Simulation summary

Sn–Ga–O glass (18.5 at.% Sn, 17.8 at.% Ga and 63.7 at.% O); r²SCAN+rVV10 (remark: a learned potential made the glass); mass density ρm 6.072 g/cm³; Young's modulus (Y) 123.750 GPa; average cation coordination number 5.300; mean bond distance 1.993 Å; energy of formation -1.848 eV per atom
Nb–La–O glass (27.1 at.% Nb, 2 at.% La and 70.8 at.% O); r²SCAN+rVV10 (remark: a learned potential made the glass); harmonic specific heat at 100 K 0.200 J/g·K; harmonic specific heat at 150 K 0.299 J/g·K; harmonic specific heat at 200 K 0.374 J/g·K; harmonic specific heat at 250 K 0.431 J/g·K; harmonic specific heat at 300 K 0.473 J/g·K; harmonic specific heat at 400 K 0.528 J/g·K
Sn–Ga–In–O glass (24.9 at.% Sn, 7.4 at.% Ga, 2.8 at.% In and 65 at.% O); r²SCAN+rVV10 (remark: a learned potential made the glass); mass density ρm 6.414 g/cm³; Young's modulus (Y) 129.582 GPa; average cation coordination number 5.678; mean bond distance 2.049 Å; energy of formation -1.793 eV per atom
SbTe glass (atomic ratio Sb:Te = 37:63); r²SCAN with HSE06's shift (remark: a learned potential made the glass; this method failed a lab check: Tauc gap, between like materials); calculated Eg (Tauc) 0.666 eV